Computed values

tetragonal Ag$_2$AuVS$_4$ (I$\bar{4}$2m, #121) by r²SCAN => total DOS at the Fermi energy calculated with SOC 0.09 per eV per atom
Tl2Ba2AgO6 (C2/m) by r²SCAN => mean Bader atomic volume of thallium 21.1 Å³, mean Bader atomic volume of silver 13.6 Å³, mean Bader atomic volume of barium 23.7 Å³, mean Bader atomic volume of oxygen 14.7 Å³
orthorhombic Cs$_2$Li$_3$AlO$_4$ (Ibam, #72) by r2SCAN+SOC => spin-orbit-induced spin splitting in the valence band 0.00 meV, VB spin-splitting coefficient α 0.00 eV Å, spin-orbit-induced spin splitting in the conduction band 0.00 meV, conduction-band spin-splitting coefficient α 0.00 eV Å
CeMoF6 (P312) by r2SCAN+U => energy above the hull (EAH) 80 meV/atom, calculated density 4.38 g/cc